{"formula": "Co2NiSi3P6", "sg": "C2", "case": "+1.2% biaxial strain in the (010) plane", "xc": "SevenNet-0 (machine-learned potential)", "remark": "doubtful: it relaxed to a cell whose proportions differ from the given one's by over 8%; without LO-TO splitting", "highest-frequency Γ mode without LO–TO splitting [cm-1]": 453}
{"formula": "V2TaC2", "sg": "R-3m", "xc": "TM", "volume per atom [Å³/atom]": 11.0}